Calculated properties

We ran PBEsol on the ordered Mg0.75Zn0.25O (11-20) surface (space group R-3m) (7.5 Å slab) and found that its average nearest-neighbor distance is 2.033 Å, its z_max − z_min of the slab's atomic positions is 5.916 Å and its minimum interatomic distance is 1.982 Å.
When HfZrC2 (space group P4/mmm) is calculated with LDA, the DOS near EF (about ±0.2 eV) is 0.143 states/eV per atom.
We ran PBEsol on the (100) surface of PtCu2 (space group I4/mmm) (5.5 Å film) and found that its DOS near EF (about ±0.2 eV) is 0.667 states/eV per atom.
When the SnZnO3 (100) surface (space group C2/m) (12.6 Å slab) is calculated with PBEsol (remark: doubtful: it includes the strain energy of another functional's geometry), the surface energy σ is 0.81 J m⁻².
When SnCdAs2 (space group R-3m) is calculated with PBEsol, the DOS near EF (about ±0.4 eV) is 0.507 states/eV per atom.
We ran GLLB-SC on Sb2S3 (space group C2/m) and found that its mh* (harmonic average over directions) is 0.592 m0.
When the Bi2Pt (100) surface (space group I4/mmm) (8.5 Å slab) is calculated with PET-MAD-S 1.6 (machine-learned potential), the surface energy σ is 0.55 J m⁻².
We ran PBE on neutral antisite vanadium on the Nb sublattice in VNbN2 (space group Pmm2) (calculated in a cell of 32 atoms) and found that its average nearest-neighbor outward relaxation at the defect site is -0.042 Å and its maximum displacement of a host atom from its unrelaxed position is 0.048 Å.
We ran LAK on the neutral Te_{W} defect (next to 6 Te) in ordered W0.5Mo0.5S0.75Te1.25 (space group Pm) (supercell size: 24 atoms, reference: pure elements) (remark: doubtful: it includes the strain energy of another functional's geometry) and found that its defect formation enthalpy ΔHf is 3.99 eV.
We ran BLYP on the neutral V_{Zr} defect in TiZr2N3 (space group P-3m1) (calculated in a cell of 24 atoms) and found that its DOS near EF (about ±0.4 eV) is 0.337 states/eV per atom.
We ran HSE06@PBE on the beta-PbF2 (111) surface (17.0 Å slab) and found that its ionization potential is 7.61 eV.
When a sheet of tolbachite (CuCl2) (3-layer slab) is calculated with PBE0, the ionization potential is 8.37 eV.